Calculated properties

Experimentally, the interface of Ge with Si has a valence band offset of 0.17 eV (in size, strained Si on Ge(001), calculated deformation potentials used, core-level photoemission). Experimentally, the interface of Si with Ge has a conduction band offset of 0.23 eV (in size, 298 K, n-Ge on p-Si heterojunction, capacitance-voltage). HSE06 + SOC gives the junction between Si and Ge grown on Si₀.₅₉₃₇₅Ge₀.₄₀₆₂₅(001) a CBO (Ge − Si) of 0.647 eV, a VBO (Si − Ge) of -0.836 eV, a theoretical bandgap of Si of 0.854 eV and a theoretical bandgap of Ge of 0.664 eV. DFT (r2SCAN) predicts that Fe4 Sb4 Ti3 Zr1 in #215 has a G-modulus of 66 GPa and an elastic modulus (E) of 164 GPa. r2SCAN+rVV10 with HSE06 band edges predicts that V(110) on top of fluorite-type SrF₂(111) has a Schottky barrier to the conduction band of 2.30 eV. r2SCAN+rVV10 with HSE06 band edges gives tetragonal ScVO₄(100)/tetragonal XeF₂(110) a VBO (ScVO₄ − XeF₂) of -0.0999 eV and a CBO (ScVO₄ − XeF₂) of 0.160 eV. r2SCAN+rVV10 gives a cubic NaBr(100)/α-Li₃N(10-10) junction a work of separation (WoS) of 0.235 J/m2, a shortest nearest-neighbor distance across the interface of 2.64 Å and an interface dipole (ID) of 0.255 eV. r2SCAN+rVV10 gives Fm-3m TiN(100) on Pm-3m ScRh3(100) a work of separation (WoS) of 3.00 J/m2, a shortest nearest-neighbor distance across the interface of 2.17 Å and a work function of TiN minus that of ScRh₃ of -2.10 eV. DFT (r2SCAN) gives K1 La1 O2 in #194 a bulk elastic modulus of 70 GPa. r2SCAN+rVV10 predicts that R-3m PtCoO2(01-12) on F-43m CdTe(110) has a shortest nearest-neighbor distance across the interface of 2.45 Å and an interface dipole (ID) of 0.487 eV.